{"formula": "YZnAsO", "sg": "R-3m", "xc": "r2SCAN+rVV10", "net magnetization [μB per atom]": 0.00}
{"formula": "ReB", "sg": "P63/mmc", "xc": "DFT-r2SCAN", "net magnetization [μB per atom]": 0.00}
{"formula": "IrGe", "sg": "P63/mmc", "xc": "DFT-r2SCAN", "net magnetization [μB per atom]": 0.00}
{"formula": "Ti3NbMo2C6", "sg": "C2/m", "xc": "DFT-r2SCAN", "net magnetization [μB per atom]": 0.00}
{"formula": "CuScSe2", "sg": "P-3m1", "xc": "r2SCAN+rVV10", "net magnetization [μB per atom]": 0.00}
{"formula": "Cd2Ni3TeO8", "sg": "P4332", "xc": "r2SCAN+U", "net magnetization [μB per atom]": 0.00}
{"formula": "RbHgCd2Te3", "sg": "P42/mnm", "xc": "DFT-r2SCAN", "net magnetization [μB per atom]": 0.00}
{"formula": "Li2TiO2", "sg": "P31m", "xc": "DFT-r2SCAN", "net magnetization [μB per atom]": 0.00}
{"formula": "VFe9Co2Si4", "sg": "Cmmm", "xc": "DFT-r2SCAN", "net magnetization [μB per atom]": 1.20}
{"formula": "beta-tin(II) tungstate", "xc": "r2SCAN+U", "net magnetization [μB per atom]": 0.00}
{"formula": "Tl3MoBrF5", "sg": "Cm", "xc": "r2SCAN+U", "remark": "the magnetic order is undecided", "net magnetization [μB per atom]": 0.30}
{"formula": "NaCuAl2Te4", "sg": "C2/m", "xc": "DFT-r2SCAN", "net magnetization [μB per atom]": 0.00}
{"formula": "HfTaN", "sg": "P4/nmm", "xc": "DFT-PBEsol", "net magnetization [μB per atom]": 0.00}
{"formula": "Sc3NiAl3Ge2", "sg": "P-62m", "xc": "DFT-r2SCAN", "net magnetization [μB per atom]": 0.00}
{"formula": "NaZn2InTe4", "sg": "I-42m", "xc": "DFT-HSE06", "net magnetization [μB per atom]": 0.00}
{"formula": "RuOs3Al12", "sg": "Pmm2", "xc": "DFT-HSE06", "net magnetization [μB per atom]": 0.00}